Computed values

According to PBE0-D3(BJ), the gas-phase reaction Ru(CO)4(PH3) → Ru(CO)4 + PH3 has a Ru-P distance to the leaving ligand in the reactant of 2.334 Å, a total Wiberg-Mayer bond order to the leaving ligand of 0.41, a relaxed force constant of the bond that breaks of 144 N/m, a Bader charge on the leaving ligand in the reactant of 0.17 e and an electronic dissociation energy to unrelaxed fragments of 155 kJ/mol.